With HSE06, we obtain for Mn substituting for Si in BaSi2 [P4332] (1 in 16) a calculated gap between filled and empty levels of 0.092 eV and a largest spin moment on one atom of 4.360 μB.